Calculated properties

With HISS, we obtain for Si on Ga's site next to a vacancy of Ga in wurtzite GaN (space group P63mc) (net spin 2 μB at charge 0 and 1 μB at charge -1) (remark: the spin is unsure; from an extrapolated curve; such barriers missed their lab check, and real ones can be far lower) an electron capture barrier Eb (classical, CCD, initial charge state q = 0) of 0.63 eV and a classical hole capture barrier at charge -1 from the configuration coordinate diagram of 0.60 eV.
With HISS, we obtain for a Si atom occupying a Hf lattice site complexed with a Si atom occupying a Hf lattice site (Si_Hf–Si_Hf) in monoclinic hafnium oxide (net magnetization 1 μB (q = +1), 0 μB (q = 0)) (remark: the host also self-traps holes; from an extrapolated curve; such barriers missed their lab check, and real ones can be far lower) a classical hole capture barrier at charge 0 from the configuration coordinate diagram of 0.00 eV and a Marcus-theory energy barrier to hole capture, initial charge 0 of 0.02 eV.
Calculations on a Ru atom occupying a Cd lattice site (Ru_Cd) in zinc-blende cadmium telluride (space group F-43m) (spin-polarized, total moment 3 μB at charge state +1 and 4 μB at charge state 0, not the lowest-energy structure but a metastable one at charge state +1) with DD-r²SCAN (remark: a lower electronic state was found; such barriers missed their lab check, and real ones can be far lower) yield an electron capture barrier Eb (classical, CCD, initial charge state q = +1) of 1.21 eV.
Calculations on a Li atom occupying a Ga lattice site complexed with H at an interstitial site (Li_Ga–H_i) in beta-gallium oxide (Ga site with 4 O ligands, mean bond length 1.84 Å, net spin moment 1 μB when the charge is 0 and 0 μB when it is -1) with r²SCAN (remark: the host also self-traps holes; from an extrapolated curve; such barriers missed their lab check, and real ones can be far lower) yield a classical hole capture barrier at charge -1 from the configuration coordinate diagram of 0.00 eV and a Marcus-theory energy barrier to hole capture, initial charge -1 of 0.02 eV.
Calculations on a Ge atom occupying a Si lattice site complexed with a C-site vacancy (Ge_Si–V_C) in 4H-silicon carbide (on the hexagonal site of Si and the quasi-cubic site of C, magnetic moment 0 μB at charge 0 and 1 μB at charge -1, metastable configuration at charge -1) with DD-r²SCAN (remark: from an extrapolated curve; such barriers missed their lab check, and real ones can be far lower) yield an electron capture barrier Eb (classical, CCD, initial charge state q = 0) of 0.02 eV and a classical hole capture barrier at charge -1 from the configuration coordinate diagram of 2.48 eV.
Calculations on Ga on Zr's site in monoclinic ZrO2 (space group P21/c) (net spin 1 μB at charge 0 and 0 μB at charge -1) with r²SCAN (remark: the same atoms are lower as another defect; such barriers missed their lab check, and real ones can be far lower) yield an electron capture barrier Eb (classical, CCD, initial charge state q = 0) of 1.96 eV.
Calculations on F at an interstitial site complexed with O at an interstitial site (F_i–O_i) in silicon-I (net magnetization 0 μB (q = +1), 1 μB (q = 0)) with DD-r²SCAN (remark: one charge is never the lowest (negative U); such barriers missed their lab check, and real ones can be far lower) yield a classical hole capture barrier at charge 0 from the configuration coordinate diagram of 0.28 eV.
Calculations on a B atom occupying a Si lattice site (B_Si) in sinoite (disilicon dinitride oxide) (net magnetization 2 μB (q = +1), 1 μB (q = 0)) with DD-r²SCAN (remark: from an extrapolated curve; such barriers missed their lab check, and real ones can be far lower) yield a classical hole capture barrier at charge 0 from the configuration coordinate diagram of 0.00 eV.
With DD-r²SCAN, we obtain for a Ti atom occupying a Si lattice site complexed with a N-site vacancy (Ti_Si–V_N) in beta-silicon nitride (N site, CN = 3 (Si), d_avg = 1.73 Å, M = 0 μB (q = +3), 1 μB (q = +2), metastable at q = +2) (remark: it has rearranged away from the named sites; one charge is never the lowest (negative U); such barriers missed their lab check, and real ones can be far lower) a classical hole capture barrier at charge +2 from the configuration coordinate diagram of 0.29 eV and a Marcus-theory energy barrier to hole capture, initial charge +2 of 0.29 eV.
With r²SCAN, we obtain for H at an interstitial site complexed with the O self-interstitial (H_i–O_i) in bixbyite indium oxide (net magnetization 1 μB (q = 0), 0 μB (q = -1)) (remark: one charge is never the lowest (negative U); such barriers missed their lab check, and real ones can be far lower) an electron capture barrier Eb (classical, CCD, initial charge state q = 0) of 0.03 eV.
Calculations on a Ta atom occupying a Hf lattice site complexed with H at an interstitial site (Ta_Hf–H_i) in HZO (space group Pc) (net magnetization 0 μB (q = -2), 1 μB (q = -3)) with r²SCAN (remark: such barriers missed their lab check, and real ones can be far lower) yield an electron capture barrier Eb (classical, CCD, initial charge state q = -2) of 0.11 eV.
Calculations on Te on O's site in wurtzite ZnO (space group P63mc) (net spin 0 μB at charge +2 and 1 μB at charge +1) with DD-r²SCAN (remark: a lower electronic state was found; one vibration describes it poorly; from an extrapolated curve; such barriers missed their lab check, and real ones can be far lower) yield an electron capture barrier Eb (classical, CCD, initial charge state q = +2) of 0.03 eV.
Calculations on La on Al's site next to a vacancy of O in α-Al2O3 (space group R-3c) (net spin 0 μB at charge +2 and 1 μB at charge +1, in a metastable form at charge +2) with r²SCAN (remark: such barriers missed their lab check, and real ones can be far lower) yield an electron capture barrier Eb (classical, CCD, initial charge state q = +2) of 1.36 eV, a ΔEb for e⁻ capture (Marcus), initial charge state +2 of 1.23 eV, a classical hole capture barrier at charge +1 from the configuration coordinate diagram of 0.54 eV and a Marcus-theory energy barrier to hole capture, initial charge +1 of 0.48 eV.